Calculations on gaseous AlCl2(OSiH3) (name: dichloro(siloxo)aluminium) with ωB97X-D3(BJ) yield a zero-point energy of 0.915 eV, a lowest harmonic wavenumber of 27 cm-1 and a highest harmonic wavenumber of 2258 cm-1. With ωB97X-D3(BJ), we obtain for gaseous TaF3(NH2)⁻ (singlet, anion of: amidotrifluorotantalum) a zero-point energy of 0.831 eV, a lowest harmonic wavenumber of 94 cm-1 and a highest harmonic wavenumber of 3687 cm-1. With ωB97X-D3(BJ), we obtain for gaseous Cl2O⁺ (doublet, cation of: dichlorine monoxide) a zero-point energy of 0.112 eV. With ωB97X-D3(BJ), we obtain for gaseous InBr⁻ (doublet, anion of: indium monobromide) a zero-point energy of 0.010 eV and a harmonic wavenumber of 168 cm-1. With ωB97X-D3(BJ), we obtain for gaseous Si(CF3)Cl (name: chloro(trifluoromethyl)silicon) a zero-point energy of 0.418 eV and a highest harmonic wavenumber of 1220 cm-1. With ωB97X-D3(BJ), we obtain for gaseous Nb(NEt2)3⁺ (doublet, rearranged, cation of: tris(diethylamido)niobium) a zero-point energy of 11.443 eV. With ωB97X-D3(BJ), we obtain for gaseous ZrCl2(OMe)⁻ (singlet, anion of: dichloro(methoxo)zirconium) a zero-point energy of 1.168 eV, a lowest harmonic wavenumber of 29 cm-1 and a highest harmonic wavenumber of 3051 cm-1. With ωB97X-D3(BJ), we obtain for gaseous PbH4 (name: lead tetrahydride) a zero-point energy of 0.686 eV, a lowest harmonic wavenumber of 638 cm-1 and a highest harmonic wavenumber of 1930 cm-1. With ωB97X-D3(BJ), we obtain for gaseous RuMeF (name: fluoro(methyl)ruthenium) a zero-point energy of 0.973 eV, a lowest harmonic wavenumber of 29 cm-1 and a highest harmonic wavenumber of 3108 cm-1. Calculations on gaseous TaF5(NCMe)⁺ (doublet, rearranged, cation of: (acetonitrile)pentafluorotantalum) with ωB97X-D3(BJ) yield a zero-point energy of 1.594 eV. With ωB97X-D3(BJ), we obtain for gaseous In(OAc)2 (name: bis(acetato)indium) a zero-point energy of 2.795 eV. Calculations on gaseous Mo(OMe)3⁻ (triplet, anion of: trimethoxomolybdenum) with ωB97X-D3(BJ) yield a zero-point energy of 3.339 eV.